DFT results

TASK predicts that a V_O + NH complex near the a-HfO₂/a-In₂O₃ interface (0.0 Å into the a-HfO₂ from interface 1) (remark: one site in one model; a metastable level in HSE06; the glass itself may hold the carrier; the passivant doesn't stay bonded at the defect; includes a wider rearrangement of the stack; its depth differs with its charge; the same calculation in HSE06 missed its lab check) has a transition level above valence band of amorphous In2O3 (+3/+2) of 1.36 eV.